AmTc2O8 (space group P-3m1) by r2SCAN+rVV10 -> magnetic moment on the americium atom 5.61 μB, magnetic moment on the technetium atom 0.17 μB
triclinic RbSnSeS₂ (space group P1̄) by r2SCAN+rVV10 shifted to the HSE06 gap -> refractive index at 589 nm for light polarized along b 2.23, refractive index at 589 nm in a direction 22° from the a axis 2.53, n (λ = 589 nm, E nearly ⊥ ab) 2.77